formula, symmetry, case, theory, remark, formation energy [eV]
Ga4AlAs5, R3m, "neutral point defect Al_{Ga} (site 3 of 4), pure-element reservoirs, 40-atom supercell", AM05, doubtful: it includes the strain energy of another functional's geometry, -0.1